compound & symmetry & theory & result & experimental value \\
\hline
MAX-phase Ti$_{2}$AlN & - & r2SCAN & ρ 4.35 g/cm³; atomisation energy per atom 5.73 eV atom⁻¹; N(E$_{F}$) 0.458 per eV per atom & density = 4.25 g/cm³ (211 MAX phase) \\
LaRh & P63/mmc & r2SCAN & ρ 8.11 g/cm³; atomisation energy per atom 5.49 eV atom⁻¹; N(E$_{F}$) 0.331 per eV per atom & - \\
LaAl2Ge2 & I4/mmm & PBE & ρ 5.39 g/cm³; atomisation energy per atom 4.12 eV atom⁻¹; N(E$_{F}$) 0.46 per eV per atom & - \\
BaCdOS & P6$_{3}$mc & r2SCAN & ρ 5.17 g/cm³; energy relative to the most stable decomposition products -45 meV/atom; atomisation energy per atom 4.12 eV atom⁻¹ & - \\
PrCuGaGe$_{2}$ & I4mm & r2SCAN & ρ 7.26 g/cm³; energy relative to the most stable decomposition products 82 meV/atom; N(E$_{F}$) 0.26 per eV per atom & - \\
PdPt3S4 & P42/m & r2SCAN+rVV10 & ρ 10.02 g/cm³; energy relative to the most stable decomposition products 6 meV/atom; atomisation energy per atom 4.89 eV atom⁻¹ & - \\
SrNiSn$_{2}$ & Cmcm & PBE & ρ 6.38 g/cm³; energy relative to the most stable decomposition products -16 meV/atom; atomisation energy per atom 3.66 eV atom⁻¹; N(E$_{F}$) 0.54 per eV per atom & - \\
ScAl$_{2}$Te$_{4}$ & R$\bar{3}$m & r2SCAN+rVV10 & ρ 4.66 g/cm³; energy relative to the most stable decomposition products 84 meV/atom; atomisation energy per atom 3.85 eV atom⁻¹; N(E$_{F}$) 0.43 per eV per atom & - \\
DyAcSi & Pnma & r2SCAN & ρ 7.80 g/cm³; energy relative to the most stable decomposition products 46 meV/atom; N(E$_{F}$) 0.54 per eV per atom & - \\
MgGaB$_{3}$ & R$\bar{3}$m & r2SCAN & ρ 4.13 g/cm³; energy relative to the most stable decomposition products 152 meV/atom; atomisation energy per atom 4.62 eV atom⁻¹; N(E$_{F}$) 0.18 per eV per atom & - \\
Ta2VB6 & P6/mmm & r2SCAN & ρ 10.03 g/cm³; energy relative to the most stable decomposition products 41 meV/atom; atomisation energy per atom 7.13 eV atom⁻¹; N(E$_{F}$) 0.29 per eV per atom & - \\
CsPd$_{2}$Pb & P4/nmm & r2SCAN+rVV10 & ρ 6.94 g/cm³; energy relative to the most stable decomposition products 258 meV/atom; atomisation energy per atom 3.22 eV atom⁻¹; N(E$_{F}$) 1.01 per eV per atom & - \\